{"compound": "P21/c Hf0.5Zr0.5O2 with 18.8% of the cations replaced by Bi, charge-balanced by O vacancies at 4.69% site concentration", "system": "fully relaxed Hf13Zr13Bi6O61 supercell, one special quasi-random structure", "method": "LDA", "mean static dielectric constant at fixed strain": 20.9, "smallest principal static relative permittivity, strain-clamped": 18.6, "ε_2^S (static, ε_1^S ≤ ε_2^S ≤ ε_3^S, principal values)": 21.0, "greatest principal value of the static relative permittivity tensor at zero strain change": 23.2}
{"compound": "InGaZnO4 (amorphous)", "system": "In atom (bonded to 5 O at 2.10 to 2.21 Å), defect-free, melt-quenched sample 5", "method": "LAK on r2SCAN geometries", "remark": "such values missed their lab check, which had only other elements; a learned potential made the glass", "¹¹⁵In quadrupolar coupling constant C_Q [MHz]": 125}
{"compound": "Nb(110) with adsorbed H2S and no other surface species or termination layer", "system": "associative (non-dissociative) adsorption at 0.81 nm⁻²", "method": "rev-vdW-DF2", "remark": "at best metastable, as a reacted form is lower in r2SCAN+rVV10", "length of the shortest adsorbate-to-surface S-Nb bond [Å]": 2.54}
{"compound": "isolated system of one neutral titanium atom and one neutral indium atom", "system": "lowest state identified, spin-unrestricted SCF", "method": "scalar-relativistic r2SCAN", "⟨S²⟩ at 0.6 Å": 3.77, "⟨S²⟩ at 0.7 Å": 3.77, "⟨S²⟩ at 0.8 Å": 3.77, "⟨S²⟩ at 0.9 Å": 3.77, "⟨S²⟩ at 1 Å": 3.77, "⟨S²⟩ at 1.1 Å": 8.76}
{"compound": "hydroxylated monoclinic HfO2(-111), with 2.3 terminal OH and 2.3 bridging OH per nm²", "system": "intact adsorbed CF4, coverage 0.76 per nm²", "method": "r2SCAN on r2SCAN+rVV10 geometries", "ΔE_vac relative to the adsorbate-free surface [eV]": -0.16}
{"compound": "La-doped anatase TiO2 with 2 La substituting for Ti and 1 oxygen vacancy per 8 formula units", "system": "lowest-energy configuration found, zero stress, space group P1, axes of the ideal anatase cell with a ≤ b", "method": "PBEsol on r2SCAN+rVV10 geometries", "remark": "not checked against measurements; the anatase cell is probably only metastable; the anatase cell is partly reconstructed", "⟨Z*_aa⟩ of O [e]": -2.79, "average Z*_bb(O) [e]": -2.48, "site-averaged BEC of O along c [e]": -2.52}
{"compound": "charge-compensated Y-doped tetragonal ZrO2 (P42/nmc) with Y on 6.25% of cation sites and vacancies on 1.56% of O sites", "system": "coherent with the (001) plane of the polar phase at -3% biaxial strain, in its own most stable orientation, one SQS supercell (Zr30Y2O63)", "method": "r2SCAN+rVV10", "remark": "not checked against measurements", "mean optical dielectric constant": 5.03}
{"compound": "substitutional Hf on the Mo site with an adjacent H adatom in freestanding single-layer 2H-MoS2", "method": "HSE", "remark": "the same atoms are lower as another defect; such sites, shapes and spins missed their lab check", "shortest Hf–S bond length, charge state -1 [Å]": 2.47, "Q_B(Hf) at q = -1 [e]": 1.95, "shortest H–S bond length, charge state -1 [Å]": 1.35, "elevation of the hydrogen atom above the sheet's outer plane of atoms with charge -1 [Å]": 1.24, "Q_B(H) at q = -1 [e]": 0.06}
{"compound": "polar orthorhombic (Pca21) ZrO2 with Ce on 12.5% of the cation sites", "system": "fully relaxed Zr28Ce4O64 supercell, one special quasi-random structure", "method": "LDA", "remark": "not checked against measurements", "bulk modulus (Voigt–Reuss–Hill average) [GPa]": 224, "arithmetic mean of the Voigt and Reuss shear moduli [GPa]": 100}
{"compound": "amorphous mixed oxide of indium, gallium and zinc in the atomic proportions 5:1:3", "system": "O atom (neighbours In at 2.03 Å (which has 5 O), In at 2.17 Å (5 O), In at 2.36 Å (7 O), In at 2.38 Å (5 O); 1.8 Å from the defect) at an O vacancy holding one H (charge -1; as H on metal; the missing O was bonded to 3 In and 1 Zn; nearest metals In at 1.7 Å, Zn at 2.1 Å, In at 2.5 Å, In at 2.6 Å and In at 3.4 Å)", "method": "r2SCAN ΔSCF", "remark": "not checked against measurements; a learned potential made the glass; it may ionize in a larger cell; metals trap two of the electrons, and in HSE06 such forms are almost never as stable as charge +1; without the cell's charged background, about 0.2 eV higher per unit of positive charge", "O 1s XPS binding energy shift vs. the mean over O atoms in the defect-free film [eV]": -0.88}
{"compound": "zb-Al0.75Sc0.25N:Gd with Gd on 16.7% of cation sites", "system": "fully relaxed Al28Sc12Gd8N48 supercell, one special quasi-random structure", "method": "r2SCAN+rVV10", "remark": "not checked against measurements", "a-axis length [Å]": 4.641}
{"compound": "polar dissociation of an isolated SiFBrI2 molecule to SiBrI2⁺ and F⁻ by electron impact", "method": "B2GP-PLYP-D3(BJ)//ωB97X-D3(BJ)", "remark": "not checked against measurements", "0 K thermochemical threshold energy [eV]": 10.07}
{"compound": "am-SiO2 with a surface OH concentration of 4.1 per nm²", "system": "Cl atom (bonded to Al; accepting an H bond from O; one of 2 alike) of intact adsorbed AlMeCl2, surface coverage 0.69 nm⁻²", "method": "HSE06 ΔSCF on r2SCAN+rVV10 geometries", "remark": "its lab check passed, but had no case like this; one small patch, and a learned potential made the glass; the surface is metastable, as it has a lower form", "Cl 2p3/2 XPS peak position on a binding-energy scale zeroed at the adsorbate-free surface's vacuum level and calibrated with one measured line [eV]": 204.82}
{"compound": "vacancy-compensated ZrO2:Sr (space group Pca21, 6.25 at.% Sr on a cation basis, 3.12% of O sites empty, dopants filling neighboring cation planes ⊥ c in turn)", "system": "zero external stress, Zr30Sr2O62 periodic cell, one domain, index 1 for the long axis and 3 for the polar axis, pointing along P relative to fluorite", "method": "r²SCAN", "remark": "not checked against measurements", "elastic stiffness coefficient c11 (Voigt notation) [GPa]": 330, "elastic stiffness coefficient c22 (Voigt notation) [GPa]": 345, "elastic stiffness coefficient c33 (Voigt notation) [GPa]": 362, "elastic stiffness coefficient c23 (Voigt notation) [GPa]": 121, "elastic stiffness coefficient c13 (Voigt notation) [GPa]": 107, "elastic stiffness coefficient c12 (Voigt notation) [GPa]": 132}
{"compound": "Zn/Si co-substituted wurtzite GaN with cation-site fractions of 8.33% Zn and 8.33% Si", "system": "(0001) film, in-plane biaxial strain +2%, a single quasi-random Ga40Zn4Si4N48 configuration", "method": "r²SCAN", "remark": "not checked against measurements", "a-axis length [Å]": 3.233, "c lattice parameter [Å]": 5.117}
{"compound": "Al(EtCp)Cl adsorbed on Al-terminated RuAl(100)", "method": "r2SCAN+rVV10//rev-vdW-DF2", "remark": "the same calculation in rev-vdW-DF2 missed its lab check", "formation energy relative to Al(s), CH4(g), HCl(g) and H2(g) [eV]": 5.42}
{"compound": "HfSiO4", "space_group": "I41/amd", "system": "Mo on Si's site", "method": "G0W0 from r2SCAN + r2SCAN relaxation energies", "remark": "less sure for a partly filled d or f shell; the host's gap may be too narrow; not converged with the cell's size; not checked against measurements", "(2+/1+) thermodynamic transition level above the valence band edge [eV]": 3.19}
{"compound": "cubic indium monophosphide", "space_group": "F-43m", "system": "under hydrostatic tension", "method": "r²SCAN", "remark": "not checked against measurements", "theoretical isotropic tensile strength σ_th (first peak in true stress) [GPa]": 10.4, "mean linear engineering strain at peak stress [%]": 14, "ratio of theoretical strength to triaxial modulus 3B": 0.051}
{"compound": "tetragonal Ca2SnGe2", "space_group": "P4/mbm", "system": "r2SCAN-optimized geometry", "method": "PBEsol + Boltzmann transport with a constant mean free path", "remark": "the same calculation in r2SCAN missed its lab check", "apparent carrier conc. n_Hall at 295 K (from magnitude of avg. R_H) [×10²² cm⁻³]": 2.61, "μ_Hall/ℓ (T = 295 K, MFP ℓ in nm) [cm²/Vs]": 1.26}
{"compound": "4H-carborundum", "space_group": "P6_3mc", "system": "chlorine-oxygen pair (Cl_C–O_i), 4H polytype, charge state -1, point group Cs", "method": "r²SCAN", "remark": "further local modes may be missing", "average O–Si bond length over 2 bonds to the defect O [Å]": 1.697, "net spin magnetic moment [μB]": 0}
{"compound": "bixbyite indium sesquioxide", "system": "rhodium on the indium site (Rh_In), most stable configuration of each charge state", "method": "r²SCAN", "remark": "the supercell may bias an open shell's anisotropy; not checked against measurements", "biaxial strain coefficient of the defect formation energy ((001) plane, tensile positive), lowest value over all orientations, charge state +1, Fermi energy at the valence-band edge [meV/%]": 57, "largest (most positive) strain derivative of the formation energy among defect orientations, (001) biaxial tension, charge state +1, Fermi level at the valence band maximum [meV/%]": 78, "lowest slope of formation energy vs. tensile strain among defect orientations, uniaxial stress along [110], charge +1, Fermi level at the valence band maximum [meV/%]": 16, "maximum strain derivative of the defect formation energy over orientations, uniaxial tension along [110], charge state +1, Fermi level at the VBM [meV/%]": 35}
{"compound": "N on O's site in amorphous In-Ga-Zn oxide (In:Ga:Zn = 10:1:1)", "system": "at an O site originally bonded to In at 2.08 Å, Zn at 2.09 Å, In at 2.11 Å, In at 2.52 Å", "method": "HSE", "remark": "a learned potential made the glass; not checked against measurements, and a related check on crystals missed; one site in one model; may include the glass's own relaxation", "(1+/1−) thermodynamic transition level above the valence band edge [eV]": 1.54}
{"compound": "reaction in which H2O2 oxidizes the Si-Si bond of the silicon model cluster SiH2(OH)-SiH2F in water", "system": "3 additional explicit water molecules, 1 M etchant, stepwise oxidation", "method": "ωB97M-V/C-PCM//B3LYP-D4", "remark": "this method missed its lab check", "Gibbs free energy of the reactant complex relative to the separated reactants at 25 °C [kJ mol⁻¹]": 16.1, "ΔG(INT) vs. separated reactants (bond intact, 25 °C) [kJ mol⁻¹]": 36.2, "Gibbs energy at 25 °C of the 2nd TS (forming bond Si–O, breaking bonds Si–Si and O–O, 2 hydrogen transfers) minus that of the separated reactants [kJ mol⁻¹]": 72.1, "free energy of the product complex with respect to the isolated reactants at 25 °C [kJ mol⁻¹]": -560.2}
{"compound": "one Mo atom replacing one Al atom 4.0 Å under the Al-terminated (110) face of Al3Ti", "method": "RPBE on rescaled rev-vdW-DF2 geometries", "remark": "the same calculation in rev-vdW-DF2 missed its lab check on pure metals", "reaction energy ΔE for host + Mo(s) → Mo-substituted host + Al(s) [eV]": 0.78}
{"compound": "molecular N2 at an interstitial site in a-In-Ga-O (In:Ga atomic ratio 1:2)", "system": "void-adjacent site where it sits as molecular N2 in charge state 0, neither N bonded to a metal, E_F at the CBM, relative to N2 gas", "method": "DD-PBE0", "remark": "a learned potential made the glass; not checked against measurements; without dispersion; one site in one model", "ΔE_f (charge 0) [eV]": 1.56}
{"compound": "tetragonal Sc2Rh5GaB2", "space_group": "P4/mbm", "system": "r2SCAN-optimized geometry", "method": "HSE06 + Boltzmann transport with a constant mean free path", "remark": "not checked against measurements", "transverse ordinary magnetoresistance Δρ/ρ_0 (three-axis mean, B × mean free path = 100 T·nm) [%]": 2.4, "transverse ordinary magnetoresistance Δρ/ρ_0 (three-axis mean, B × mean free path = 1000 T·nm) [%]": 67, "orbital Δρ_∥/ρ_0 averaged over three axes at Bℓ = 100 T·nm [%]": 1.5, "orbital Δρ_∥/ρ_0 averaged over three axes at Bℓ = 1000 T·nm [%]": 41}
{"compound": "Σ25 (710)[001] symmetric tilt grain boundary in fcc Cu", "method": "PBEsol + Landauer transport", "remark": "the same calculation in r2SCAN missed its lab check; a lower structure may exist", "RA product [fΩ m²]": 0.0826, "mean reflection coefficient for electrons [%]": 8.50, "G/A (Landauer) [×10¹⁵ S/m²]": 1.029}
{"compound": "polar orthorhombic (Pca21) HfO2 with Si on 3.12% of the cation sites and uncompensated vacancies on 1.56% of the O sites", "system": "stress-free, one quasi-random Hf31SiO63 cell", "method": "r2SCAN+rVV10", "remark": "not checked against measurements", "bulk modulus (Voigt–Reuss–Hill average) [GPa]": 220, "arithmetic mean of the Voigt and Reuss shear moduli [GPa]": 113}
{"compound": "H_i point defect near the interface of a-Al2O3 on a-InGaZn4O7", "system": "1.5 Å deep in the amorphous Al2O3 measured from interface #2, number of bonds: 1 to O for charge +1 e, 2 to Al for charge -1 e", "method": "TASK", "remark": "one site in one model; its depth differs with its charge; the same calculation in HSE06 missed its lab check", "effective correlation energy U for defect charge q = 0 [eV]": -4.49}
{"compound": "interstitial C near the interfaces of SiO2 on 4H-SiC(0001) and (000-1)", "system": "1.0 Å into the amorphous SiO2 from interface 1, the Si face, (0001), of 4H-SiC against SiO2, bonded to 1 H + 1 O + 1 Si at charge +2, bonded to 1 O + 3 Si at charge -2", "method": "HSE", "remark": "one site in one model; one charge is only metastable; the defect moves or rebonds away from this site; this method missed its lab check; includes rebonding", "configuration-coordinate difference ΔQ between the 0 and -2 charge states [amu^½ Å]": 7.5}
{"compound": "wurtzite-structure AlN with 16.7% of its cation sites occupied by In", "system": "fully relaxed Al40In8N48 supercell, one special quasi-random structure", "method": "HSE", "remark": "not checked against measurements", "a-axis length [Å]": 3.173, "c lattice parameter [Å]": 5.097}
{"compound": "the aqueous cleavage of the Si-H bond of Si(GeH3)2F-H (a cluster model of SiGe) by water", "system": "3 further explicit waters, in pure water, associative path", "method": "ωB97M-V/C-PCM//B3LYP-D4", "remark": "this method missed its lab check", "Gibbs free energy of the reactant complex relative to the separated reactants at 25 °C [kJ mol⁻¹]": 18.7, "free energy of the adduct intermediate relative to the isolated reactants at 25 °C [kJ mol⁻¹]": 80.4, "G_rel of the second TS (Si–H bond rupture with H transfer, 25 °C, zero at the isolated reactants) [kJ mol⁻¹]": 84.2, "free energy of the product complex with respect to the isolated reactants at 25 °C [kJ mol⁻¹]": -64.4}